First-principles data

| Compound | Space group | Method | Result |
|---|---|---|---|
| strontium zirconium nitride SrZrN2 | P4/nmm | HSE06 | computed minimum direct energy gap 2.311 eV |
| cobalt tin germanide Co2SnGe2 | P-3m1 | vdW-DF-cx | formation energy per atom -0.1 eV/atom |